Formula & Symmetry & Functional & Result \\
\hline
HfZrTaTiO$_{8}$ & P2, No. 3 & DFT (PBEsol) & mean atomic volume 13 Å³ per atom \\
Mn$_{4}$Co$_{3}$Ni & I4/mmm, No. 139 & r2SCAN+rVV10 & magnetization M 2.1 μB/atom \\